Calculated properties

crystal	space group	case	measured	functional	remark	result
RbCl2F	Cm	O substituting for F, 1 in 9	-	vdW-DF-C09	-	cell spin magnetic moment 1 μB; largest local spin magnetic moment μ_spin 0.403 μB
ZnCd3S2Te2	P3m1, No. 156	neutral cadmium antisite on the tellurium site (next to 4 Cd), 32-atom cell	-	r2SCAN meta-GGA	-	mean radial shift ⟨Δr⟩ of the defect's first neighbours (negative if inward) -0.017 Å; maximum atomic displacement in the host lattice 0.190 Å
CrPd8	I4/mmm	-	-	r2SCAN meta-GGA	not the ground state	bulk modulus B 176 GPa
GaIr4Y2Ge3	P-4m2, No. 115	neutral gallium antisite on the iridium site (site 2 of 3), 30-atom cell	-	HSE06 hybrid DFT	-	N(E) within ~0.4 eV of EF 0.418 states/eV per atom
SrMg6La5	-	(001) film, about 8 Å thick ({110} on the underlying cubic axes), with Nd for the outermost La	-	r2SCAN meta-GGA	-	near-EF spin polarization 49.57 %; largest local spin magnetic moment μ_spin 3.906 μB
ordered SnS1.5Se0.5	P3m1, No. 156	neutral selenium monovacancy, 24-atom cell, from the pure elements	-	PBEsol+D3	doubtful: it includes the strain energy of another functional's geometry	defect formation enthalpy ΔHf 1.56 eV
Heusler-type trimanganese silicide	-	-	ordered moment 0.19 μB (DO3, for Mn, A,C site)	DFT (PBEsol)	doubtful	N(E) within ~0.2 eV of EF 0.969 states/eV per atom; Fermi velocity averaged over the Fermi surface 1.837 10⁵ m/s; near-EF spin polarization 75.31 %; largest local spin magnetic moment μ_spin 2.200 μB
Cu3AsSe4	Pmn21	(010) surface, 13.4 Å film	-	DFT (PBEsol)	-	N(E) within ~0.2 eV of EF 0.508 states/eV per atom
PdSe6I2	-	2D form	-	HSE12s	-	electron affinity (EA) 4.29 eV
CuPd14Pt	Amm2, No. 38	neutral platinum antisite on the palladium site (site 3 of 7), 48-atom cell	-	r2SCAN meta-GGA	-	mean radial shift ⟨Δr⟩ of the defect's first neighbours (negative if inward) -0.001 Å; maximum atomic displacement in the host lattice 0.011 Å
PbSrSe2	R-3m, No. 166	(11-20) slab, 6.5 Å film	-	MS0	-	ionization energy 3.88 eV
AlFe2Ba3O9	P-3m1, No. 164	strontium replacing barium (site 2 of 2), 1 in 9	-	r2SCAN meta-GGA	-	N(E) within ~0.4 eV of EF 0.213 states/eV per atom; near-EF spin polarization 24.21 %; cell spin magnetic moment 21.01 μB; largest local spin magnetic moment μ_spin 3.734 μB